Calculations on the (112̄0) face of GeInN₂Zr₄ (P6̄m2) (4.9 Å thick film) with HSE (remark: doubtful: it includes the strain energy of another functional's geometry) yield a surface energy of 1.71 J/m2.
With r2SCAN+D3(BJ), we obtain for Mg substituting for Bi (site 1 of 2) in Bi3Se4 (R-3m) (1 in 12) a substitutional energy of -2.45 eV.
With r2SCAN+rVV10+SOC, we obtain for the (10-10) surface of YAuSi (P-62m) (6.0 Å film) a WF of 3.24 eV.
With DFT-LDA, we obtain for a neutral Hᵢ center in InSe₃Y₄ (I4/mmm) (32-atom cell, chemical potentials of the pure elements) (remark: doubtful: it includes the strain energy of another functional's geometry) an E_form of -0.10 eV.
Calculations on GaInMn₂O₆ (R3) with mBEEF yield a largest atomic spin magnetic moment of 4.388 Bohr magnetons.
With HSE, we obtain for a (110) slab of AuGa₂Pt (thickness ≈ 9 Å, indices referred to the ordered cell, Al substituted for the outermost Ga) an electronic DOS in a window of about ±0.2 eV centered on the Fermi energy of 0.226 states/eV per atom.
Calculations on CaHfNi₂ (P4/mmm) with GGA-PBEsol yield a second-order elastic constant C33 of 149.0 GPa, a second-order elastic constant C44 of 30.87 GPa and a ν_VRH of 0.294.
Calculations on CdSeSn₂Te₂ (C2) with GGA-PBEsol yield a unit-cell edge length a of 7.463 Å, a b of 12.82 Å, a cell length c of 4.319 Å, a ρ of 6.741 g/cm³, an average nearest-neighbor distance of 2.976 Å and a mean nearest-neighbour (NN) distance of cadmium for a coordination number of 6 of 2.988 Å.